Simulation summary

r2SCAN+rVV10 gives wurtzite Al0.67Sc0.33N doped with 8.33% Ga on the cation sites (stress-free, Al28Sc16Ga4N48 SQS supercell, one configuration, monodomain) (remark: not checked against measurements) an elastic constant C11 of 309 GPa, an elastic constant C12 of 151 GPa, an elastic constant C13 of 133 GPa, an elastic constant C33 of 211 GPa and an elastic constant C44 of 99 GPa.
r²SCAN gives Pca2₁ ZrO2 with Y on 3.12% and V on 3.12% of the cation sites (fully relaxed, one Zr30YVO64 special quasirandom structure (SQS), single-domain, x_1 along the long axis and x_3 along P, with P referenced to fluorite) (remark: not checked against measurements) an elastic constant C11 of 299 GPa, an elastic constant C22 of 369 GPa, an elastic constant C33 of 367 GPa, an elastic constant C23 of 123 GPa, an elastic constant C13 of 89 GPa and an elastic constant C12 of 114 GPa.
r2SCAN+rVV10 gives polar orthorhombic (Pca21) ZrO2 with Y on 6.25% of the cation sites and compensating vacancies on 1.56% of the O sites, with the dopants filling adjacent cation planes in turn, normal to the polar phase's b axis (0 GPa, relaxed Zr30Y2O63 supercell, single domain, 1-axis on the long axis, 3-axis on the polarization vector as defined from cubic fluorite) (remark: not checked against measurements) an elastic constant C11 of 359 GPa, an elastic constant C22 of 371 GPa, an elastic constant C33 of 363 GPa, an elastic constant C23 of 120 GPa, an elastic constant C13 of 108 GPa and an elastic constant C12 of 141 GPa.
GGA-PBEsol gives wurtzite AlN alloyed with Ca and Ti at 16.7% and 16.7% of the cation sites, respectively ((0001) film, equibiaxial strain +2%, one SQS realization (Al32Ca8Ti8N48), single polarization domain) (remark: not checked against measurements) an elastic constant C11 of 254 GPa, an elastic constant C12 of 116 GPa, an elastic constant C13 of 108 GPa, an elastic constant C33 of 183 GPa and an elastic constant C44 of 89 GPa.